DFT results

| crystal | space group | case | theory | remark | result |
|---|---|---|---|---|---|
| Nb | Im-3m | Rh on Nb's site | optB86b-vdW on r²SCAN geometries | not checked against measurements | Rh defect formation energy (reference: elemental bulk Rh) -1.29 eV |
| orthorhombic ZrSi₂ | Cmcm, #63 | Cr-for-Zr substitution (Cr(Zr)), element-rich limits at μi = μi(pure element) or where a vacancy formation energy reaches zero, other compounds neglected | optB86b-vdW on r²SCAN geometries | not checked against measurements; may not be converged with the cell's size | dissolution energy of Cr from bulk Cr (Zr-rich) 2.98 eV; dissolution energy of Cr from bulk Cr (Si-rich) 0.97 eV |